{"compound": "rutile tin dioxide", "space_group": "P4₂/mnm", "system": "complex of a vacant O site and a substitutional Zn impurity at the Sn site, charge +1, spin 1/2, about Cs symmetry, nucleus: Sn with 5 O at 1.95 to 2.04 Å, 3.93 Å from the atom with the most spin", "method": "PBEsol on HSE06 geometries", "remark": "the isotropic part lacks core polarization", "a_iso(¹¹⁹Sn) [MHz]": 14.3, "axial component b of the tin-119 hyperfine tensor (A∥ = A_iso + 2b) [MHz]": -0.15}